Calculated properties

Cu (Fm3̄m), substitutional Ag-Cl pair (both on Cu sites), 3.50 Å pair in a 108-site cell, parent sites 3.57 Å apart, 4 host atoms common to both first shells by PBEsol on rescaled r2SCAN geometries (remark: the same calculation in r2SCAN missed its lab check on indium's pairs in Cu and Ag) → binding energy of the complex (positive if association is favoured) 0.039 eV